Computed values

1. W5NiIr6 (space group Immm, orthorhombic): DFT-r2SCAN average Bader volume per W atom 12.9 Å^3, average Bader volume per Ni atom 10.6 Å^3, average Bader volume per Ir atom 16.5 Å^3
2. Sn2WO5 (space group P21/c, monoclinic): r2SCAN+rVV10 average Bader volume per Sn atom 25.1 Å^3, average Bader volume per W atom 9.2 Å^3, average Bader volume per O atom 14.3 Å^3
3. K6GeBr8 (space group R-3): r2SCAN+rVV10 average Bader volume per K atom 21.6 Å^3, average Bader volume per Ge atom 17.9 Å^3, average Bader volume per Br atom 41.3 Å^3
4. SrCaCr(PO4)2 (space group P-1, triclinic): r2SCAN+U average Bader volume per Sr atom 17.1 Å^3, average Bader volume per Ca atom 11.8 Å^3, average Bader volume per Cr atom 10.9 Å^3, average Bader volume per P atom 2.8 Å^3, average Bader volume per O atom 14.9 Å^3